Crystal	Space group	Theory	Remark	Result
orthorhombic CoTbSi	Pnma	DFT (r2SCAN)	metallic, and in good metals electrons carry most of the heat	B/G ratio 1.47; P-wave velocity V_P 4.68 km/s; S-wave velocity V_S 2.80 km/s; average acoustic velocity 3.09 km/s; Debye temperature 361 K; κ_ph,min 0.88 W m⁻¹ K⁻¹
Sc4NiCu2Al	R-3m	DFT (r2SCAN)	-	absorption cross section per unit volume of a small sphere in water from 400 to 700 nm 19 μm²/μm³; absorption cross section per unit volume of a small sphere in water from 700 to 1350 nm 9.3 μm²/μm³